{"compound": "Pca2_1 Hf0.5Zr0.5O2(001) ferroelectric capacitor with CoAl(110) top and bottom electrodes in short circuit", "system": "8 cation planes thick, ordered alloy, CsCl-type CoAl strained to fit the film, abrupt single-domain model, polarization counted from cubic fluorite, polarized from bottom to top, with one O moved from the film's outermost layer into the electrode at the bottom interface, one per 79 Å², neutral cell", "method": "r²SCAN+rVV10", "remark": "not checked against measurements; the electrode is strained by up to 6.9%; an unfinished lab check has two electrodes in the wrong order", "energy to move that O into the electrode [eV]": 3.34}
{"compound": "Pt/o-Hf0.5Zr0.5O2/Pt stack in short circuit ((001)-oriented Pca2_1 film, (111)-oriented metal)", "system": "8 cation planes thick, ordered alloy, fcc Pt strained to fit the film, abrupt single-domain model, polarization counted from cubic fluorite, polarized from bottom to top, with one O moved from the film's outermost layer into the electrode at the top interface, one per 53 Å², neutral cell", "method": "RPBE on r²SCAN+rVV10 geometries", "remark": "not checked against measurements; the electrode is strained by up to 5.7%; an unfinished lab check has two electrodes in the wrong order", "energy to move that O into the electrode [eV]": 3.75}